Computed values

Calculations on Mo-doped SnO2 (P42/mnm, 3.12% of Sn sites substituted, 8.6×10²⁰ cm⁻³) (neutral dopants in a periodic supercell, undoped r2SCAN lattice parameters, without SOC) with LAK on r2SCAN geometries (remark: not checked against measurements) yield a mean energy of the majority-spin Mo d level in the conduction band (above the valence band edge) of 2.99 eV, a bottom of the majority-spin Mo d level in the conduction band (above the valence band edge) of 2.98 eV, a top of the majority-spin Mo d level in the conduction band (above the valence band edge) of 3.00 eV, a filling of the majority-spin Mo d level in the conduction band of 0.0 % and a share on Mo of the majority-spin Mo d level in the conduction band of 78 %.